Calculated properties

| crystal | symmetry | theory | result |
|---|---|---|---|
| barium hexafluorohafnate | Cmme | r²SCAN | electron effective mass along [010] 5.9 m_e; m_e*[100] 6.4 m_e; m_e* along c 15 m_e |
| Y4Ni2Ag5 | P2/m | r²SCAN | ρλ along the worst axis 23.2 ×10⁻¹⁶ Ω m² |
| CsTiSe3 | P-1 | r²SCAN+rVV10 shifted to the HSE06 gap | zero-frequency electronic refractive index 2.65; electronic dielectric constant 7.04; real refractive index (589 nm) 3.62; Δn(λ → ∞) 0.694; birefringence (λ = 589 nm) 2.094; direct-transition absorption onset at α = 1 × 10⁴ cm⁻¹ 1.78 eV |
| KTmSiS4 | P21 | r²SCAN | electron effective mass m* 1.30 m_e |
| KPdHCl6 | P-1 | r²SCAN+rVV10 | effective hole mass 16° away from the [01−1] direction 2.6 m_e; effective hole mass 16° away from the [011] direction 3.8 m_e; hole mass 12° off the bc-plane normal 17 m_e |
| 5H-CaAlSi | P-6m2 | r²SCAN | modulus of rigidity 42.7 GPa; Young's modulus 103 GPa; ν 0.21; volumetric mass density 2.37 g/cm3; modulus of hydrostatic compression 53.1 GPa; universal elastic anisotropy index 0.47 |
| ScMgPt2 | Cmmm | r²SCAN | volume-normalised absorption cross-section of a small spherical particle in water over 400–700 nm 29 μm²/μm³; volume-normalised absorption cross-section of a small spherical particle in water over 700–1350 nm 3.6 μm²/μm³ |
| sodium titanium(III) diphosphate | P21/c | r²SCAN+U | magnetic polarization J 0.085 T |